monoclinic Ta2VC3 (C2/c), +2.25% [100]/[010] shear strain by r2SCAN -> mean density of states in a window of roughly ±0.4 eV centred on E_F 0.421 states/eV per atom, energy difference ΔE with respect to the unstrained lattice 3.456 meV atom⁻¹, shearing stress (τ) 4.617 GPa
Ti3Hf2CrN6 (P-6), on the lattice of Ti3CrMo2N6 by PBE (remark: doubtful) -> mean density of states in a window of roughly ±0.4 eV centred on E_F 0.490 states/eV per atom